DFT results

At the r2SCAN+D3(BJ) level, trigonal SnGeSe4 (space group P-3m1) shows a cell volume per atom of 24.6 Å³ per atom.

At the DFT-HSE06 level, monoclinic CSi2O6 (space group C2) shows a calculated energy gap of 8.25 eV.

At the MACE-MPA-0+D3(BJ) (machine-learned potential) level, rhombohedral InGaSSe (space group R3m) (-3% uniaxial strain along [11-20]) shows a strain energy of 5.575 meV per atom and a uniaxial tensile stress (negative in compression) of -2.311 GPa.

At the DFT-PBE level, Ga2AlN3 (space group P3m1) (+2.4% biaxial strain in the (10-10) plane, other dimensions held) shows a mean nearest-neighbour distance of 1.962 angstrom, a shortest Ga–neighbor distance in the first coordination shell of 1.975 angstrom and a longest Ga–neighbour distance in the first coordination sphere of 2.027 angstrom.

According to DFT-PBEsol, tetragonal B7N6As (space group I-4m2) has a ΔH_f of -0.89 eV/atom.

At the PW91 level, trigonal SnReS2Se2 (space group P3m1) shows a D(E) averaged from about 0.4 eV below to about 0.4 eV above E_F of 0.476 states/eV per atom.

According to DFT (LDA), tetragonal Nb2Ti3N5 (space group I4/mmm) (+1% uniaxial strain along [100]) has a cell volume per atom of 9.8 Å³ per atom.

At the LAK level, ScInBN3 (space group P3m1) shows a harmonic average of the effective mass of holes over crystal directions of 0.659 m_e.

At the r2SCAN+D3(BJ) level, TiMoS4 (space group P-6m2) shows a ΔH_f of -1.22 eV/atom.

At the DFT-r2SCAN level, monoclinic Mg4TiSnO8 (space group P2/m) (remark: doubtful) shows a harmonic average of the effective mass of holes over crystal directions of 1.261 m_e.

At the DFT-PBE level, orthorhombic V2TaNbO8 (space group Immm) (+1.6% uniaxial strain along [001], other dimensions held) shows a mean nearest-neighbour distance of 2.002 angstrom, a shortest V–neighbor distance in the first coordination shell of 1.988 angstrom and a longest V–neighbour distance in the first coordination sphere of 2.080 angstrom.

According to DFT-PBEsol, MgB2HfO6 (space group R-3) has a ΔH_f of -2.94 eV/atom.

At the rev-vdW-DF2 level, orthorhombic molybdenum(VI) oxide (space group Cmcm) (+3.6% shear strain between [100] and [001]) shows a strain energy of 3.903 meV per atom and a shear stress τ of 2.723 GPa.

At the DFT-PBE level, orthorhombic TiV2NbO8 (space group Cmmm) (-0.5% uniaxial strain along [100]) shows a cell volume per atom of 10.7 Å³ per atom.

According to DFT-PBE, tetragonal Ta4FeGe3 (space group I4/mcm) has a cell volume per atom of 15.9 Å³ per atom.

At the DFT-PBEsol level, tetragonal TaVC2 (space group P4/mmm) shows a bulk modulus K of 329 GPa.